DFT results

non-crystalline In₂O₃, O atom (neighbours In at 2.07 Å (which has 5 O), In at 2.14 Å (5 O), In at 2.18 Å (5 O), In at 2.33 Å (6 O)), sample 4, generated by quenching, no defect introduced, smeared by 1 eV, energy axis anchored to the peak position measured for ZnO
functional: LAK with a full core hole on r²SCAN geometries
remark: not checked against measurements; a learned potential made the glass
peak cross-section of the O K-edge absorption (1st of 2 peaks): 0.99 Mb
peak cross-section of the O K-edge absorption (2nd of 2 peaks): 0.88 Mb

amorphous indium gallium zinc oxide with an atomic ratio of In:Ga:Zn = 2:1:1, O atom (neighbours Ga at 1.87 Å (which has 5 O), In at 2.09 Å (4 O), In at 2.19 Å (5 O); 1.52 Å from the defect) at an O vacancy (charge +2; the missing O was bonded to 2 In, 1 Ga and 1 Zn; nearest metals In at 2.1 Å, Zn at 2.4 Å, Ga at 2.4 Å, In at 2.7 Å and In at 3.5 Å), 1 eV broadening applied, energy calibrant: measured ZnO peak
functional: LAK with a full core hole on r²SCAN geometries
remark: not checked against measurements; a learned potential made the glass; the structure isn't a minimum in HSE06
peak cross-section of the O K-edge absorption (1st of 4 peaks): 1.07 Mb
peak cross-section of the O K-edge absorption (2nd of 4 peaks): 0.60 Mb
peak cross-section of the O K-edge absorption (3rd of 4 peaks): 0.62 Mb
peak cross-section of the O K-edge absorption (4th of 4 peaks): 0.48 Mb

amorphous InGaZnO4, O atom (neighbours Ga at 1.83 Å (which has 4 O), Zn at 1.94 Å (5 O), Zn at 2.05 Å (6 O), In at 2.61 Å (6 O)), defect-free, quenched sample 7, 1 eV broadening, energy scale calibrated to ZnO's measured peak
functional: r²SCAN with a full core hole
remark: not checked against measurements; a learned potential made the glass
peak cross-section of the O K-edge absorption (1st of 4 peaks): 0.89 Mb
peak cross-section of the O K-edge absorption (2nd of 4 peaks): 0.91 Mb
peak cross-section of the O K-edge absorption (3rd of 4 peaks): 0.74 Mb
peak cross-section of the O K-edge absorption (4th of 4 peaks): 0.37 Mb

amorphous In-Ga-Zn oxide (In:Ga:Zn = 1:3:6), O atom (neighbours Ga at 1.84 Å (which has 4 O), Ga at 1.87 Å (5 O), Zn at 1.92 Å (4 O)), defect-free, quenched sample 4, 1 eV broadening, energy scale calibrated to ZnO's measured peak
functional: LAK with a full core hole on r²SCAN geometries
remark: not checked against measurements; a learned potential made the glass
peak cross-section of the O K-edge absorption (1st of 2 peaks): 1.13 Mb
peak cross-section of the O K-edge absorption (2nd of 2 peaks): 0.36 Mb